First-principles data

r2SCAN+rVV10 predicts that wurtzite-derived Mg2PN3 has a mass density of 3.14 g/cm^3, an E_compound − E_competing phases of -247 meV per atom and an E_coh of 4.77 eV atom⁻¹.
r2SCAN+U gives Mn2FeWO6 (P1, #1) a mass density of 6.53 g/cm^3 and an E_compound − E_competing phases of 33 meV per atom.
r²SCAN gives Y3As2Te (C2/m, #12) a mass density of 5.76 g/cm^3, an E_compound − E_competing phases of 15 meV per atom, an E_coh of 5.18 eV atom⁻¹ and a N(EF) of 0.29 per eV per atom.
r2SCAN+rVV10 gives AgGaSnS4 (I-4, #82) a mass density of 4.26 g/cm^3, an E_compound − E_competing phases of 37 meV per atom and an E_coh of 3.68 eV atom⁻¹.